Computed values

PET-OMAD-S (machine-learned potential) run on ZrTaSi (#74) finished: V/N = 17.6 Å^3/atom
r²SCAN run on Y3CuAl5 (#189) finished: V/N = 20.3 Å^3/atom
SevenNet-0 (machine-learned potential) run on La2RuLi3 (#166) finished: V/N = 21.4 Å^3/atom
PET-OMat-S (machine-learned potential) run on V4Mo2N3 (#5) finished: V/N = 11.2 Å^3/atom